Simulation summary

Compound, Functional, Remark, Result
Pbca PdS2(001) with a Fm-3m Pt(100) overlayer, r2SCAN+rVV10, -, shortest distance across 2.21 Å; interface dipole 1.06 eV
P63/mmc InGaO3(0001) with a P63/mmc Ti2GaN(10-10) overlayer, r2SCAN+rVV10, this method failed a lab check: work of separation, work of separation 1.60 J/m²
TiAl(101) bonded to Sr-terminated orthorhombic perovskite-structured SrZrO3(101), r2SCAN+rVV10, this method failed a lab check: a work of adhesion's change between two substrates, work of separation 1.20 J/m²; work of adhesion (at most twice the metal's surface energy) 1.20 J/m²; contact angle 115 degrees
Pnma Ca2GeO4(100) on Pnma Zr3N4(100), r2SCAN+rVV10, -, work of separation 1.47 J/m²; shortest distance across 2.04 Å; interface dipole -2.29 eV
"I-42d CuInSe2(103)/I-42d AgAlSe2(103), lattice match 2", r2SCAN+rVV10, not checked against measurements, valence offset (film less substrate) 0.83 eV; conduction offset (film less substrate) -0.93 eV
I-42d CuAlS2(110)/I-42d CuGaS2(110), HSE, this method missed its lab check, conduction offset (film less substrate) 0.70 eV
Cd(0001) bonded to delafossite-structured PdCoO2(01−12), r2SCAN+rVV10, -, spacing 2.00 Å
Ibam SiSe2(100) with a Pcca BiGaO3(001) overlayer, r2SCAN+rVV10, -, work of separation 0.18 J/m²; shortest distance across 2.84 Å; interface dipole 0.32 eV
Zn(0001) on Nb2O5(111) (B-type pentoxide structure), r2SCAN+rVV10, -, spacing 2.30 Å
K0.5Na0.5NbO3/La0.5Bi0.5ScO3 heterojunction grown on K0.5Na0.5NbO3(001), a dielectric-dependent hybrid+SOC, -, hole barrier from the first layer into the second -0.907 eV; theoretical first layer's gap 3.067 eV; theoretical second layer's gap 3.773 eV
MgY/ZnO(10-10) stack, r2SCAN with HSE06 band edges, this method failed its lab check, electron barrier -0.50 eV; hole barrier 3.00 eV
P63mc CdS(10-10) on P21/m V2O5(001), r2SCAN+rVV10, -, work of separation 0.27 J/m²; shortest distance across 2.32 Å; interface dipole -1.09 eV